TmVO4 in I41/amd, temperature: 300, grain: 20, mass of: Tm, mass: 60.4
functional: Boltzmann equation in r²SCAN, with Tm's mass set to 60.4
κl,avg (300 K, BTE, r2SCAN, mass of one element modified): 9.67 W/(m·K)
r2SCAN Boltzmann-transport lattice thermal conductivity κl along the best-conducting direction at 300 K after mass substitution on one element: 12.24 W/(m·K)
κ_lat along the lowest-conductivity axis (T = 300 K, BTE, r²SCAN, mass of one atomic species changed): 8.38 W/(m·K)
κL,max/κL,min at 300 K (r²SCAN, BTE, mass of one element modified): 1.46
r2SCAN BTE isotope-pure κph at T = 300 K, averaged over directions, with one element assigned a different mass: 9.68 W/(m·K)
r²SCAN BTE mode-averaged phonon linewidth normalized by frequency at 300 K with mass substitution on one element: 1.91 %

CaZrGeO5 in P-1
functional: HSE06
net magnetic moment μ: 0.00 Bohr magnetons per atom

AlGeO3 in P-31m
functional: r2SCAN
calculated density: 4.20 g/cm3
ΔE vs. competing phases: 18 meV/atom
energy of cohesion: 5.64 eV atom⁻¹

Zr2ZnSb3 in P-4m2
functional: r2SCAN
calculated density: 7.51 g/cm3
ΔE vs. competing phases: 5 meV/atom
energy of cohesion: 4.01 eV atom⁻¹
DOS(EF): 0.47 per eV per atom

YMgCd (11-21) in P-62m
functional: r2SCAN
surface formation energy: 1.04 J m⁻²

ordered Mg0.25Zn0.75Se in I-42m
functional: r²SCAN, harmonic
r2SCAN phonon cutoff frequency ω_max: 315 cm-1
r2SCAN frequency of the softest cell-doubling mode (imaginary shown as negative): 53 cm-1
top-to-bottom frequency ratio of the lowest-lying gap in the r2SCAN phonon spectrum (set to 1 in the absence of a gap): 1.214

MnVSbO6 in Pbcn
functional: r²SCAN+U
MFP above which phonons contribute half of κL at 300 K from the Boltzmann transport equation with r²SCAN+U: 37.6 nm
four-phonon scattering fraction for heat-carrying modes at 300 K from the Boltzmann transport equation with r2SCAN+U: 4.0 %

Gd3YO6 in R-3
functional: Boltzmann equation in the hybrid HSE06
κC/(κP + κC) at 300 K (phonon BTE, HSE06): 4.10 %
avg. phonon linewidth/frequency (300 K, BTE, HSE06): 1.83 %

Y4CoCu3 in Pm
functional: r2SCAN
calculated density: 5.92 g/cm3
ΔE vs. competing phases: 25 meV/atom
energy of cohesion: 4.30 eV atom⁻¹
DOS(EF): 0.69 per eV per atom

Rb2SnAs2 in Ibam
functional: r2SCAN
modulus of rigidity: 8 GPa
elastic modulus: 21 GPa

Sr3Ga2As4 in C2/c, temperature: 600, carriers: holes, doping: 19
functional: r2SCAN
AMSET-calculated p-type mobility at 600 K along the axis with the second-highest mobility: 16 cm2/V·s
fraction of hole scattering due to polar phonons in the pure crystal at 600 K: 99 %
inverse hole lifetime due to polar phonons in the impurity-free crystal at 600 K: 148.1 per ps
hole mobility at p = 10¹⁹ cm⁻³ and 600 K (AMSET): 24 cm2/V·s
p-type conductivity at p = 10¹⁹ cm⁻³ and 600 K (AMSET): 39 S/cm
peak thermoelectric power factor (PF) for holes along the most favorable axis calculated with AMSET at 600 K: 6.1 μW/(cm K²)

NiZn4 (110) in I4/m, spin-unpolarized
functional: r2SCAN
E_vac − EF: 3.76 eV